Simulation summary

Q: What does DD-PBE0 give for monoclinic MgHg<sub>2</sub>S<sub>3</sub> in Cm (Imm2 order)?
A: The strong-absorption edge at α = 10 × 10⁴ cm⁻¹ is 2.720 eV, the spectral reflectance at 589 nm is 20.69 %, the real part of the complex refractive index at 589 nm is 2.634, the optical extinction coefficient at a wavelength of 589 nm is 0.281, the real part of the complex refractive index at 193 nm is 2.417 and the optical extinction coefficient at a wavelength of 193 nm is 0.941.

Task: estimate the r²SCAN result for orthorhombic BaCr<sub>2</sub>O<sub>5</sub> in Pmmn.
Answer: highest spin moment of any atom 1.592 μB

Q: What does PET-OMAD-S+D3(BJ) (machine-learned potential) give for hexagonal K<sub>3</sub>Bi in P6<sub>3</sub>/mmc (at 1 GPa)?
A: The lowest optical phonon frequency at Γ (imaginary shown as negative) is 29.43 cm⁻¹.

Q: What does r²SCAN+rVV10 give for hexagonal Mo<sub>2</sub>CrN in P6<sub>3</sub>/mmc?
A: The magnetic moment per atom is 0.66 μ_B/atom.